According to SevenNet-l3i5 (machine-learned potential), Gd2O5Zr (Cmcm) has a bulk elastic modulus of 134 GPa. At the HSE06 hybrid DFT level, Ge replacing P in ordered Ga0.25Al0.75P0.25As0.75 (P3m1) (sublattice concentration 1/4) shows a computed largest eigenvalue gap in the neighborhood of the Fermi level of 1.717 eV and a computed E_LUMO − E_HOMO of 0.000 eV. According to rMS-RPBEl, LaNiBi (F-43m) has an effective mass of electrons of 0.48 m₀. According to DFT-LDA, Br replacing O in scheelite GeHfO4 (sublattice concentration 1/16) has a total magnetization of the cell of 0.962 μ_B and a maximum spin magnetic moment on a single atom of 0.291 μ_B. According to HSE06 hybrid DFT, Sc2SbTe (P4/mmm) (remark: doubtful: it includes the strain energy of another functional's geometry) has a formation energy per atom of -1.2 eV per atom. At the GGA-PBEsol level, In7Pd2Sc (I4/mmm) (remark: without LO-TO splitting) shows a highest-frequency Γ mode without LO–TO splitting of 192 cm-1. According to GGA-PBEsol, Sc8Ru6CoRh (Cmmm) has a computed band-gap energy of 0.0 eV. According to GGA-PBEsol, a (10-10) slab of Al3As2P (P6_3mc) (d_slab = 10.3 Å) has an electron affinity of 4.0 eV. At the GGA-PBEsol level, KRhSSe (C2/m) shows a longitudinal wave velocity of the polycrystalline aggregate of 4.653 km/s, an aggregate shear-wave velocity V_S of 2.578 km/s and a Debye temperature from elastic constants of 309.6 K. At the r2SCAN+SOC level, Hf4AlC2Te (P-6m2) (remark: doubtful: it includes the strain energy of another functional's geometry) shows a formation energy per atom of -0.8 eV per atom. At the PBEsol+SOC level, AlCoCu (P2_1/m) shows a density of states N(E) averaged over approximately E_F ± 0.2 eV of 0.843 states/eV per atom, a maximum spin magnetic moment on a single atom of 1.367 μ_B and a maximum absolute local orbital moment of 0.086 μ_B. According to r2SCAN meta-GGA, a (1 1 0) slab of Pd4VW (P4/mmm) (d_slab = 3.9 Å) (remark: doubtful) has a density of states N(E) averaged over approximately E_F ± 0.2 eV of 0.915 states/eV per atom. According to BEEF-vdW, a (1 1 0) slab of Al4CoCu2 (C2/m) (d_slab = 7.9 Å) (remark: doubtful: it includes the strain energy of another functional's geometry) has a surface energy γ of 1.2 J/m². At the rMS-RPBEl level, a neutral missing Y atom in LaMg5Y2 (I4/mmm) (simulation box of 40 atoms) (remark: doubtful: the average over energy may be far from the value at the Fermi level itself, and can even change the other way) shows a density of states N(E) averaged over approximately E_F ± 0.4 eV of 0.757 states/eV per atom. At the HSE06 hybrid DFT level, a (110) film of K2Li2SnTe4 (about 9 Å thick (on the ordered crystal's own axes), with Se for the outermost Te) shows an ionization potential (IP) of 6.0 eV. According to HSE06 hybrid DFT, a neutral W-on-Se antisite defect (site 1 of 3) in ordered W0.25Mo0.75Se1.5Te0.5 (Imm2) (simulation box of 24 atoms) has a total magnetization of the cell of 2 μ_B and a maximum spin magnetic moment on a single atom of 1.424 μ_B. At the r2SCAN+D3(BJ) level, Ga4NP3 (P3m1) shows a computed E_LUMO − E_HOMO of 0.000 eV. According to r2SCAN meta-GGA, a (0 1 0) slab of Ag3W5 (Immm) (d_slab = 11.3 Å) has a density of states N(E) averaged over approximately E_F ± 0.2 eV of 0.815 states/eV per atom. At the LDA (VWN) level, a 2D sheet of NbTe2 (P6_3/mmc) (2-layer) shows a density of states N(E) averaged over approximately E_F ± 0.2 eV of 0.845 states/eV per atom. According to HSE06 hybrid DFT, Ra2ZnTeO6 (Fm-3m) has a computed largest eigenvalue gap in the neighborhood of the Fermi level of 2.212 eV and a computed E_LUMO − E_HOMO of 2.212 eV. According to SOGGA, a (1 1 0) slab of In3Sr4Zn (P4/mmm) (d_slab = 11.1 Å) (remark: doubtful) has a density of states N(E) averaged over approximately E_F ± 0.2 eV of 0.610 states/eV per atom. At the r2SCAN+SOC level, a (1 0 0) slab of Ge3LaRu (I4mm) (d_slab = 8.8 Å) shows a density of states N(E) averaged over approximately E_F ± 0.2 eV of 0.465 states/eV per atom. At the r2SCAN meta-GGA level, Mg6Pt5Ag (P2/m) shows an a-axis lattice constant of 4.643 Å, a lattice constant b of 5.951 Å, a lattice constant c of 6.948 Å, a density ρ of 10.76 g/cm³, a mean nearest-neighbour (NN) spacing of 2.727 Å and an angle β between the conventional lattice vectors a and c of 98.99 °. At the AM05 level, a neutral missing Si atom (site 11 of 15) in ordered Sn0.0625Si0.9375 (P3m1) (tin-rich, 64 atoms/cell) (remark: doubtful: it includes the strain energy of another functional's geometry) shows a formation energy E_f of 2.7 eV.